DFT results

## ordered Cs$_{0.5}$Na$_{0.5}$MgSb$_{0.25}$As$_{0.75}$ in I4mm
DFT (PBEsol) results
remark: without LO-TO splitting
highest zone-center phonon frequency: 328 cm⁻¹

## barium gold silicide BaAuSi$_3$ in I4mm
OFR2 results
density of states within about 0.2 eV of the Fermi level: 0.243 states/eV per atom